Formula  Space group  Case  Functional  Remark  Surface energy σ [J m⁻²]
ZnIrHfCa  F-43m, #216  (110) surface, 4.7 Å film  PET-MAD-S 1.6 (machine-learned potential)  -  0.77
rutile germanium dioxide  P4<sub>2</sub>/mnm, #136  (110) surface, 15.6 Å film  r²SCAN+rVV10  doubtful: it includes the strain energy of another functional's geometry  1.50
ZnMg<sub>3</sub>O<sub>4</sub>  P3m1, #156  (11-20) surface, 6.6 Å film  rigid-ion Morse (force field)  -  1.25
In3P2Sb  I-4m2  (100) surface, 6.5 Å film  PBEsol  -  0.59
B20 cobalt monosilicide  -  (001) surface, 8.9 Å film  PET-OMAD-S (machine-learned potential)  -  2.18
Al<sub>2</sub>NiRu  P4/mmm, #123  (110) surface, 4.2 Å film  PBE  doubtful: it includes the strain energy of another functional's geometry  2.04
Cu<sub>3</sub>AgO<sub>2</sub>  R-3m, #166  (0001) surface, 6.2 Å film  PW91+U  doubtful: it includes the strain energy of another functional's geometry  0.28
Si<sub>3</sub>C<sub>2</sub>Ge  I-4m2, #119  (100) surface, 8.1 Å film  PBE  doubtful: it includes the strain energy of another functional's geometry  1.16